formula  symmetry  theory  width of the hyperbolic range of photon energy [eV]  chroma C*  lightness L*  redness a*  yellowness b*  least plasma energy over polarisations [eV]
MgPt  #221  r2SCAN  0.00  1  85  -1  1  7.61